DFT results

r2SCAN+rVV10 with PBEsol's Born charges and ε∞ run on Hf₂Ba₃O₇ in #139 finished: εs (at 0 K) = 28.1
GGA-PBEsol run on CdZrO₃ (cadmium zirconate) in #161 (remark: not checked against measurements) finished: εs (at 0 K) = 28.6
LDA run on anatase-type stannic oxide in #141 (remark: the same calculation in r2SCAN+rVV10 missed its lab check) finished: εs (at 0 K) = 9.3
r2SCAN+rVV10 with PBEsol's Born charges and ε∞ run on BaZrO₃ (BZO) in #140 (remark: its symmetry isn't settled) finished: εs (at 0 K) = 48.6